Computed values

At the rev-vdW-DF2 level, the band of the wag of CH2 bonded to C and Si (mixed with the rock of CH3 bonded to C; one mode per cell) at the reacting site after the step O-H* + Si(nPr)Cl3 → O-Si(nPr)Cl2* + HCl on α-cristobalite SiO2(101) with a single-silanol density of 4.9 nm⁻² (A_cell = 1.6 nm²) (remark: not checked against measurements; the product may have lower forms) shows an IR intensity per cell from the dynamic dipole normal to the surface of 3.0 km/mol.
According to DD-PBE0 on HSE06 geometries, the Cl–Ge complex (Cl(O)–Ge(Al)) in alpha-Al2O3 in R-3c (charge -1, spin 1/2, about C1 symmetry, nucleus: O with 3 Al at 1.78 to 1.88 Å, 2.87 Å from the atom with the most spin) has an isotropic part of the ¹⁷O hyperfine tensor of -12.2 MHz, a ¹⁷O anisotropic HFCC A_aniso (A∥ = A_iso + 2A_aniso) of -2.82 MHz, a quadrupolar coupling constant χ of oxygen-17 of 3.66 MHz and a Voronoi spin population of the atom of 0.030 electrons.
According to rev-vdW-DF2, AlH(CH3) on the Al-terminated RuAl(100) surface with a precoverage of 2.5 EtCp per nm² (lateral cell area: 1.61 nm²) (remark: this method missed its lab check on clean surfaces; the layer rearranges into a higher form than its reference, and a lower one may exist; the search may have missed a lower arrangement of the layer; the clean surface's cell may differ in width) has a ΔΔE_ads vs. clean surface (positive = weaker binding) of 0.17 eV.
At the RPBE at r²SCAN's lattice level, the C–H complex (C(Si)–H(i)) in 3C-SiC (3C polytype, charge 0, C3v symmetry, local vibrational mode: the highest of 5, mainly a stretch of C-H) (remark: rough, as the stretch pulls hard on its neighbours) shows a harmonic frequency of 2813 cm⁻¹.
According to HSE06 on r²SCAN geometries, an O atom (bonded to 4 In; 3.22 Å from the defect) at an O vacancy holding two H (charge +2; as one H on metal and a hydroxyl; the missing O was bonded to 3 In; nearest metals In at 2.2 Å, In at 2.3 Å, In at 2.4 Å, In at 3.2 Å and In at 3.2 Å) in amorphous In2O3 (remark: such values missed their lab check; a learned potential made the glass) has a C_Q(¹⁷O) of 1.87 MHz.
According to ωB97M-V//ωB97X-D3(BJ), the gas-phase protolysis Cu(hfac)(vtms) + HI → Cu(vtms)I + Hhfac (Hhfac: hexafluoroacetylacetone (enol), hfac: hexafluoroacetylacetonate, vtms: vinyltrimethylsilane, SiC5H12) (remark: this method missed its lab check on activation energies) has an activation enthalpy at 298 K relative to the separated reactants on the singlet surface of 6.6 kJ mol⁻¹.
At the r²SCAN+rVV10 level, the reaction O-H* + O-Ta(NtBu)(NEt2)2* → (O)2Ta(NtBu)(NEt2)* + HNEt2 (later ligand exchange; following O-H* + Ta(NtBu)(NEt2)3 → O-Ta(NtBu)(NEt2)2* + HNEt2; the grafted Ta is bonded to two O and one OH of the surface) on (001) surface of monoclinic HfO2, hydroxylated with 7.6 bridging OH per nm² (lateral cell size 1.06 nm²) shows a highest occupied orbital energy E_HOMO of the unreacted slab (vacuum level at zero) of -5.24 eV, a lowest unoccupied eigenvalue of the slab prior to the step (E_vac = 0) of -1.85 eV and a transition-state shift in the cell's outward dipole with respect to the surface before the reaction step of -0.02 e Å.
At the HSE06 ΔSCF on r²SCAN geometries level, a Zn atom (neighbours O at 1.91, 1.96, 1.98, 2.10 and 2.27 Å; nearest metal Zn at 2.83 Å; 2.67 Å from the defect) at interstitial H (charge +1; as a hydroxyl; nearest metals In at 2.6 Å, In at 2.6 Å, Zn at 2.7 Å, Zn at 2.7 Å and In at 3.0 Å) in amorphous phase of In-Ga-Zn-O with 5:1:6 cation stoichiometry (remark: not checked against measurements; a learned potential made the glass; without the cell's charged background, about 0.2 eV higher per unit of positive charge) shows a Zn 2p core-level binding energy shift relative to the Zn average in the defect-free film of -0.49 eV.
According to ωB97M-V//ωB97X-D3(BJ), the Sc(NH2)2Br···NH3 precursor complex on the gas-phase protolysis pathway to Sc(NH2)3 + HBr (multiplicity: singlet) (remark: not checked against measurements) has an enthalpy relative to the separated reactants at 298 K of -117.3 kJ mol⁻¹.
According to HSE06, the F–vacancy complex (F(O)–V(Ga)) in β-Ga2O3 in C2/m (Ga site with 4 O neighbours at a mean 1.84 Å and O site with 3 Ga neighbours at a mean 1.91 Å, magnetic moment 3 μ_B at q = +1 and 2 μ_B at q = 0, metastable configuration at q = 0) (remark: the spin is unsure) has an E(0/1+) - E_VBM of 1.11 eV and an E_CBM - E(0/1+) of 3.10 eV.
At the DD-r²SCAN level, a Ni atom occupying a Ti lattice site in rutile TiO2 in P42/mnm (overall spin moment 1 μB when the defect charge is -1, 2 μB when it is -2) (remark: depends on the cell's size; the host also self-traps holes; such values missed their lab check) shows an E_abs for hole photoemission to the valence band from q = -1 (vertical) of 2.00 eV.
At the HSE06 level, the Ca–Ga complex (Ca(Al)–Ga(Al)) in w-AlN (charge 0, spin 1/2, about C1 symmetry, nucleus: N with 2 Al at 1.90 to 1.93 Å, 1 Ga at 1.95 Å and 1 Ca at 2.22 Å, with the most spin) shows a ¹⁴N principal hyperfine coupling constant (smallest in magnitude) of -10.7 MHz, an intermediate-magnitude principal value of the ¹⁴N hyperfine tensor of -11.2 MHz, a largest-magnitude principal value of the ¹⁴N hyperfine tensor of 97.4 MHz and a core-polarization contribution to the ¹⁴N isotropic hyperfine coupling constant of -36.1 MHz.